Computed values

2H-germanium, shear strain of +3% between the [0001] and [1-100] directions | GFN1-xTB (tight binding) | total energy per atom referenced to zero strain: 1.838 meV/atom | shear stress τ: 0.806 GPa
monoclinic In2La2MgZn (C2/m, monoclinic) | GGA-PBEsol (remark: doubtful: it relaxed to a cell whose proportions differ from the given one's by over 8%) | cell volume per atom: 26.5 Å^3/atom
monoclinic Hg5S2SeTe2 (C2/m, monoclinic) | HSE | calculated band gap: 0.00 eV
tetragonal GaNiSe2 (P-4m2, tetragonal), pressure: 1.5 GPa | PBEsol+DMFT | maximum PM-phase persistent d-shell moment: 0.885 μ_B | largest instantaneous d-shell moment m_inst: 1.035 μ_B
cubic CoTi (Pm-3m, cubic), under uniaxial strain of -2.4% in the [111] direction | GGA-PBEsol (remark: doubtful) | maximum local spin moment: 0.668 μ_B
In2GaAlSb4 (Amm2), +0.5% biaxial strain in the (001) plane | MACE-MPA-0 (machine-learned potential) (remark: without LO-TO splitting) | maximum zone-center phonon frequency (no LO-TO splitting): 278 cm⁻¹
tetragonal BiCl5La2Na2 (I4/mmm, tetragonal) | r2SCAN-L (remark: doubtful: the gap is so narrow that the bands may be inverted) | directionally averaged hole effective mass (harmonic mean): 0.223 m₀
monoclinic CNNbW (Pm, monoclinic), ε_biax = -1% in the (001) plane | PET-MAD-S 1.6 (machine-learned potential) | cell volume per atom: 12.8 Å^3/atom
ZnSe (zinc monoselenide), starting from the zincblende phase | RPA@r2SCAN | total energy with respect to the NaCl-type structure: -309.9 meV/atom
monoclinic Mg2PbTe4Zn (Pm, monoclinic), under uniaxial strain of +0.5% in the [100] direction | TPSSh | strong-absorption onset (α = 10 μm⁻¹): 2.474 eV | R at 589 nm: 28.18 % | refractive index at 589 nm: 3.263 | k (589 nm): 0.030 | refractive index at 193 nm: 1.683 | k (193 nm): 2.155
tetragonal HfMn2P2 (I4/mmm, tetragonal) | HSE | N(E) within ~0.2 eV of EF: 0.398 states/eV per atom | shear modulus (VRH average): 124.5 GPa | E_Hill: 317.0 GPa | elastic stiffness c11: 408.4 GPa | elastic stiffness c12: 142.4 GPa | elastic stiffness c13: 152.2 GPa
CuMoO4-III (P-1) | vdW-DF-cx+U | maximum local spin moment: 0.710 μ_B